{"formula": "rock-salt SrPo", "xc": "HSE06 hybrid DFT", "calculated E_gap [eV]": 2.25}